crystal & space group & system & functional & remark & result \\
\hline
a-InGaO (In:Ga = 2:1) & - & Ga atom (neighbours O at 1.87, 1.88, 1.90, 2.02 and 2.03 Å; nearest metal In at 3.27 Å), defect-free, quenched sample 5 & r2SCAN ΔSCF & not checked against measurements; a learned potential made the glass & Ga 2p core-level shift (CLS) from the mean Ga binding energy in the pristine film 0.11 eV \\
first transition state in the aqueous cleavage of the Ge-O bond of Ge(GeH3)(OH)2-OGeH3 (a cluster model of germanium's native oxide) by HF with H3O⁺ & - & 3 further explicit waters, etchant at 1 mol/L, its parts already together, associative path; at this point: Ge-F forms and H transfer & ωB97M-V/SMD//B3LYP-D4 & - & Wiberg bond order (WBO) of the germanium–oxygen bond to the leaving group 0.57; partial charge on the central Ge from IAO population analysis 1.33 e; net atomic charge of the leaving O from IAO population analysis -0.77 e; Wiberg index for the partially formed Ge-F bond 0.09 \\
Si2Ti & Cmcm & Br hopping between interstitial positions, at rest Br takes a site of Si and pushes that atom out, in the fastest direction, along [001], under 1 bar each of HBr and H2, as if the solution stayed dilute and no compound formed & RPBE + harmonic transition-state theory on rescaled r2SCAN geometries and vibrations & not checked against measurements; the lowest interstitial has a host atom off its site, which may take a high barrier to reach; the small cell strains the saddle, raising its energy; one hop wasn't confirmed by a DFT saddle, so a barrier may be higher; a lower path may have been missed; reaching this path from the most stable site may cost more & log10 P (permeability in atoms/m/s, T = 100 °C) -106.8; log10 P (permeability in atoms/m/s, T = 400 °C) -51.5; log10 P (permeability in atoms/m/s, T = 800 °C) -25.8 \\
a-InGaZnO4 (cooling rate 3 K/ps) & - & O atom (neighbours Zn at 2.03 Å (which has 5 O), In at 2.11 Å (5 O), In at 2.19 Å (6 O), Zn at 2.21 Å (5 O)), defect-free, quenched sample 5, 1 eV broadening, energy scale calibrated to ZnO's measured peak & r2SCAN with half a core hole & such values missed their lab check; a learned potential made the glass & O K-edge absorption threshold (taken at a cross-section of 0.25 Mb) 531.07 eV; intensity-weighted mean energy of the O K-edge absorption (528–548 eV) 538.48 eV; energy of the 1st of 3 peaks in the oxygen K-edge X-ray absorption spectrum 533.1 eV; hν at the 2nd of 3 O K-edge absorption maxima 539.9 eV; O K-edge XANES peak position (peak 3 of 3) 546.3 eV \\
SiO2 layer on the 4H-SiC(1-100) surface & - & O vacancy (charge +1; spin moment 1 μB; 4.6 Å into the amorphous SiO2 from the interface; nearest its centre are Si at 2.1 Å, O at 2.7 Å and O at 2.8 Å) in a stack & PBEsol on HSE06 geometries & atoms' shifts narrowly missed their lab check; one small model of the interface; atoms move off their sites & defect-induced initial-state Si 2p core-level shift for one atom 3.8 Å from the defect center 0.05 eV; defect-induced initial-state O 1s core-level shift for one atom 3.8 Å from the defect center 0.68 eV; defect-induced O 1s core-level binding energy shift (initial-state approximation, single atom at 3.9 Å from the defect centre, lower-valued of 2 groups there) 0.27 eV; defect-induced initial-state O 1s binding-energy shift for one atom 3.9 Å from the defect center (higher-valued of 2 site types at that distance) 0.65 eV; defect-induced initial-state Si 2p core-level shift for one atom 3.9 Å from the defect center 0.94 eV \\
amorphous Al2O3 between TaN(001) electrodes & - & O atom (bonded to 3 Al at 1.80 to 1.90 Å; 3.8 Å into the amorphous Al2O3 from the electrode's outer plane) in a stack & r2SCAN & one small model of the interface; the stack has a lower, rebuilt form & q_Bader(O) in the ground state -1.72 e; change in the atom's electron count on creating its core hole, for bands within about 1 eV of the Fermi level 0.00 \\
C diffusing inward at the Si-terminated MnP-type RhSi(011) surface & - & axes b < a < c, 1.3 C atoms/nm², from its most stable site up to 2.15 Å deep to that 2.15 to 4.3 Å deep & rev-vdW-DF2 + harmonic transition-state theory & not checked against measurements & log₁₀(k/s⁻¹) at 200 °C 1.2; log₁₀(k/s⁻¹) at 300 °C 3.4; log₁₀(k/s⁻¹) at 400 °C 4.9 \\
Ga2O3 (amorphous) & - & O atom (of a hydroxyl; neighbours Ga at 1.87 Å (which has 4 O), Ga at 1.98 Å (5 O); H at 0.967 Å; 0.97 Å from the defect) at interstitial H (charge +1; as a hydroxyl; nearest metals Ga at 2.4 Å, Ga at 2.4 Å, Ga at 2.8 Å, Ga at 3.0 Å and Ga at 3.3 Å) & LAK with a full core hole on r2SCAN geometries & such values missed their lab check; a learned potential made the glass & ΔE_onset (O K-edge XAS, relative to the same atom without the defect) 2.32 eV; E_centroid(with defect) − E_centroid(without defect) for the same atom's O K-edge absorption 0.89 eV \\